Calculated properties

WF$_6$ on dehydrated amorphous SiO$_2$ with strained, exposed Si and 1.4 free OH/nm², adsorbed without dissociation, 0.69/nm²; RPBE-D3//r²SCAN+rVV10 (remark: the same calculation in r2SCAN+rVV10 missed its lab check; one small patch, and a learned potential made the glass; the surface is metastable, as it has a lower form; at best metastable, as a reacted form is lower in r2SCAN+rVV10); adsorption energy (negative if bound) -0.44 eV